Calculated properties

formula	space group	system	functional	remark	result
orthorhombic Zr3N2O3	#36	(001) biaxial strain, ε = -2.25%	DFT-r2SCAN	doubtful	strain energy E_s 18.14 meV/atom
GeHf2O6	C222	+1.5% biaxial strain in the (100) plane, other dimensions held	PET-OMat-S (machine-learned potential)	-	strain energy E_s 5.179 meV/atom; ⟨σ_∥⟩ (tension positive) 2.454 GPa
GeSi2N4	Imma	+1.6% biaxial strain in the (001) plane	DFT-r2SCAN	-	strain energy E_s 7.583 meV/atom; ⟨σ_∥⟩ (tension positive) 8.394 GPa
PtCrO2	C2/m	+3% uniaxial strain along [001]	SevenNet-l3i5 (machine-learned potential)	doubtful	strain energy E_s 8.366 meV/atom; uniaxial tensile stress (negative in compression) 8.365 GPa
rhombohedral ordered Hg0.5Zn0.5SnO3	#146	(0001) biaxial strain, ε = +2.4%	PET-OMAD-S (machine-learned potential)	-	strain energy E_s 13.21 meV/atom; ⟨σ_∥⟩ (tension positive) 7.030 GPa
orthorhombic CoNi3Si8	#65	+1.6% [010] uniaxial strain, lateral dimensions fixed	GFN1-xTB (tight binding)	-	strain energy E_s 1.243 meV/atom; uniaxial tensile stress (negative in compression) 1.692 GPa
triclinic tungstic oxide	#1	(001) biaxial strain, ε = -1.5%	DFT-PBE	-	strain energy E_s 2.774 meV/atom; ⟨σ_∥⟩ (tension positive) -1.749 GPa
orthorhombic NbVO4	#31	+0.75% strain applied along the [010] axis	PET-OMat-S (machine-learned potential)	-	strain energy E_s 0.244 meV/atom; uniaxial tensile stress (negative in compression) 0.914 GPa
β-GaAlO3	#12	(010) biaxial strain, ε = +1.2%	PET-MAD-S 1.6 (machine-learned potential)	-	strain energy E_s 3.804 meV/atom; ⟨σ_∥⟩ (tension positive) 5.086 GPa
monoclinic InGa2As3	#8	under +1.5% shear between [100] and [010]	DFT-PBE	-	strain energy E_s 0.490 meV/atom; σ_shear 0.422 GPa
orthorhombic MoGeSi	#63	under +1.12% shear between [100] and [010]	PET-OMat-S (machine-learned potential)	-	strain energy E_s 0.761 meV/atom; σ_shear 1.549 GPa
LaOBiS2	-	sheet, +0.8% equibiaxial in-plane strain	PET-OMat-S (machine-learned potential)	-	strain energy E_s 1.439 meV/atom; mean in-plane 2D stress (positive = tensile) 1.732 N/m
rhombohedral Ta3WMo3	#160	(0001) biaxial strain, ε = -0.75%	PET-OMat-S (machine-learned potential)	-	strain energy E_s 1.823 meV/atom; ⟨σ_∥⟩ (tension positive) -2.331 GPa
monoclinic ordered Si0.5Ge0.375Sn0.125	#6	(100) biaxial strain, ε = +0.75%	GFN1-xTB (tight binding)	-	strain energy E_s 1.272 meV/atom; ⟨σ_∥⟩ (tension positive) 1.147 GPa
10H-zinc(II) sulfide	#186	(10-10) biaxial strain, ε = +0.8%	PET-MAD-S 1.6 (machine-learned potential)	-	strain energy E_s 1.116 meV/atom; ⟨σ_∥⟩ (tension positive) 1.106 GPa
orthorhombic Ba2ZnSb2	#72	(001)-plane biaxial strain: +1%, cell clamped out of plane	DFT-PBEsol	-	strain energy E_s 1.794 meV/atom; ⟨σ_∥⟩ (tension positive) 0.847 GPa
tetragonal Sr2ScNbO6	#87	+3% [100] uniaxial strain, lateral dimensions fixed	LAK	-	strain energy E_s 9.011 meV/atom; uniaxial tensile stress (negative in compression) 7.406 GPa
rock-salt ZrN	Fm-3m	+4.5% biaxial strain in the (110) plane, other dimensions held	SevenNet-l3i5 (machine-learned potential)	-	strain energy E_s 75.80 meV/atom; ⟨σ_∥⟩ (tension positive) 19.78 GPa
tetragonal BaMnSb2	#139	(001) biaxial strain, ε = +1%	MACE-MPA-0 (machine-learned potential)	-	strain energy E_s 1.161 meV/atom; ⟨σ_∥⟩ (tension positive) 0.589 GPa
rhombohedral Si7C3	#160	(0001) biaxial strain, ε = +0.75%	BLYP	doubtful	strain energy E_s 0.906 meV/atom
tetragonal TeSe3	#123	+1.6% [001] uniaxial strain, lateral dimensions fixed	PET-OMAD-S (machine-learned potential)	-	strain energy E_s 2.313 meV/atom; uniaxial tensile stress (negative in compression) 1.881 GPa
MgZn2O3	Cmc21	+2% biaxial strain in the (010) plane, other dimensions held	PET-OMAD-S+D3(BJ) (machine-learned potential)	-	strain energy E_s 8.552 meV/atom; ⟨σ_∥⟩ (tension positive) 5.693 GPa
orthorhombic strontium titanium oxide	#38	+0.8% strain applied along the [100] axis	rigid-ion Morse (force field)	doubtful	strain energy E_s 0.410 meV/atom; uniaxial tensile stress (negative in compression) 1.318 GPa
rhombohedral Mo4Te3	#166	(0001) biaxial strain, ε = +0.8%	PET-OMAD-S (machine-learned potential)	-	strain energy E_s 1.529 meV/atom; ⟨σ_∥⟩ (tension positive) 1.637 GPa